Q: What does r²SCAN give for GaAl5P3Sb3 (Pmm2, No. 25)?
A: The volume is 24.5 Å³ per atom.

Task: estimate the r²SCAN result for TiAuIn2 (P4/mmm, No. 123) (remark: without LO-TO splitting).
Answer: highest phonon wavenumber at q = 0 (without LO–TO splitting) 225 cm^-1

Q: What does PBEsol give for CaTi2Pt2 (I4/mmm, No. 139) (on the lattice of CaZr2Pt2)?
A: The wavenumber of the lowest-lying optical phonon at the Brillouin zone centre (negative if imaginary) is 92.88 cm^-1.

Q: What does HSE06 give for MgHgSe2 (P3m1, No. 156)?
A: The computed lowest direct band-gap energy E_dir is 0.942 eV.

Task: estimate the r²SCAN result for CaCu3Si (I4mm) (remark: doubtful: two programs disagree under PBEsol).
Answer: lattice constant a 4.203 Å and unit-cell parameter c 9.167 Å

Task: estimate the SevenNet-l3i5 (machine-learned potential) result for Ba2WO4 (I4/mmm) (remark: doubtful: it relaxed to a cell whose proportions differ from the given one's by over 8%).
Answer: volume 17.3 Å³ per atom

Q: What does PBEsol give for AgK2Rb2F5 (C2/m, No. 12)?
A: The enthalpy of formation is -2.30 eV atom⁻¹.

Q: What does r²SCAN give for InAg2Sb (Pmmm, No. 47) (remark: doubtful: it relaxed to a cell whose proportions differ from the given one's by over 8%)?
A: The enthalpy of formation is 0.14 eV atom⁻¹.